DFT results

- OH-terminated amorphous HfO2 (6.7 OH nm⁻²), Si3H8 adsorbed, 1.19 nm² cell: transition-state theory on rev-vdW-DF2//r2SCAN+rVV10 (remark: not checked against measurements; one patch of a glass that a learned potential made) Arrhenius activation energy of molecular desorption (250 °C) 0.53 eV, log10 of the rate constant of molecular desorption in s⁻¹ (150 °C) 10.6, log10 of the rate constant of molecular desorption in s⁻¹ (250 °C) 11.9, log10 of the rate constant of molecular desorption in s⁻¹ (350 °C) 12.7